With RPBE//r²SCAN+rVV10, we obtain for the reaction SiHSiH3(g) + H* → SiH2(SiH3)* (insertion in a surface bond) at a surface Ge atom on H-covered Ge(110) (1.36 nm² cell) (remark: not checked against measurements; a structure isn't fully relaxed) an overall reaction energy, from the separated reactants to the product of -2.33 eV.
Calculations on a pair of neutral Ca and Tl atoms in vacuum (energy: CM frame, scattering: classical, potential: repulsive part, state: lowest found) with scalar-relativistic Hartree-Fock (remark: not checked against measurements) yield a σm at 100 eV of 5.00 Å², a σm at 300 eV of 2.98 Å², a σm at 1000 eV of 1.60 Å² and a σm at 3000 eV of 0.834 Å².
Calculations on the band of the O-H stretch of OH bonded to Si (one mode per cell) at the reacting site after the step O-H* + HfCl4 → O-HfCl3* + HCl on Si(100)-(2×1) with 0.5 ML OH and 0.5 ML H (one of each on every dimer, OH all on one side of the row) (cell area 1.2 nm²) with r²SCAN+rVV10 (remark: the product may have lower forms) yield a band position (harmonic approximation) of 3788 1/cm, an anharmonicity-corrected wavenumber (Morse model) of 3598 1/cm and a harmonic band position after H → D exchange of 2758 1/cm.
Calculations on interstitial H in alpha-quartz SiO2 [P3221] (net spin 0 μB at charge +1 and 1 μB at charge 0) with DFT-HSE06 (remark: one charge is never the lowest (negative U); the carrier changes its orbital on the way; one vibration describes it poorly; from an extrapolated curve; such barriers missed their lab check, and real ones can be far lower) yield an electron capture barrier from Marcus theory (initial charge state +1) of 0.33 eV and a nonradiative hole capture barrier in the Marcus approximation, charge state 0 before capture of 0.04 eV.
With transition-state theory on HSE06-D3(BJ)//r²SCAN+rVV10, we obtain for bis(ethylbenzene)molybdenum adsorbed on a full inhibitor layer of butanal (bound by butanal → C4H8O*; 0.9 per nm²) on a-Si3N4 with 4.3 NH2/nm² and 4.3 NH/nm² (surface cell area 1.16 nm², p = 10 Pa) (remark: not checked against measurements; crowded by its periodic images; one patch of a glass that a learned potential made; the slab has a lower form; with estimated vibrations) a log10 of the equilibrium site occupancy (fraction of sites) by the intact molecule at 250 °C, neglecting reactions of -3.2.
With RPBE//rev-vdW-DF2, we obtain for monoclinic VP2 [No. 12] (remark: not checked against measurements) a ΔfH at T = 298 K, harmonic, referenced to V(s) + black P of -0.610 eV per atom.
With DFT-r2SCAN, we obtain for two H at a single O vacancy site in amorphous In Ga Zn oxide with In, Ga and Zn in the atomic ratio 1:1:4 (remark: a learned potential made the glass; not checked against measurements) a between-site standard deviation of the minimum single-jump migration energy Em for going from two H on metal atoms to one on metal and one in an OH group at charge 0 of 0.18 eV and a σ(Ea,min) over sites for a single metal-to-metal H hop, q = 0 of 0.48 eV.
Calculations on Co(NO)* → Co* + NO* on the Si-terminated (111) surface of CoSi2 with rev-vdW-DF2 (remark: this method puts whole depositions too far uphill) yield a reaction energy relative to isolated adsorbed species, without coadsorbate interactions of 1.08 eV.
With CCSD(T)//ωB97X-D3(BJ), we obtain for the gas-phase dissociation VCp → V + Cp (remark: not checked against measurements; a ground state's spin is unsure) a 0 K bond dissociation energy of 3.72 eV.
With r²SCAN+rVV10, we obtain for rock salt GaN with Ca on 25% of the cation sites and Zr on 25% of the cation sites (stress-free, one quasi-random Ga24Ca12Zr12N48 cell) an effective CN of N of 4.2 and a mean bond distance of N to its bonded neighbours of 2.133 Å.
Calculations on the reaction Ir(cod)(Cp)* + H* → Ir(cod)* + CpH* on Ir(111) (cod: 1,5-cyclooctadiene) with r²SCAN+rVV10//rev-vdW-DF2 (remark: the same calculation in rev-vdW-DF2 missed its lab check; the path may rise further; only an estimate, as no saddle converged) yield an activation barrier with respect to the separately adsorbed reactants of 1.31 eV.
With DFT-r2SCAN, we obtain for a Ga atom (bonded to 4 O; 3.83 Å from the defect) at interstitial H (charge -1; as H on metal; nearest metals Ga at 1.8 Å, In at 2.0 Å, Ga at 2.9 Å, In at 2.9 Å and In at 3.0 Å) in amorphous InGaZnO4 (remark: such values missed their lab check; a learned potential made the glass; usually not the lowest form at this charge) a ⁷¹Ga quadrupole coupling constant (C_Q) of 13.9 MHz and an asymmetry parameter of the nuclear quadrupole interaction of 0.16.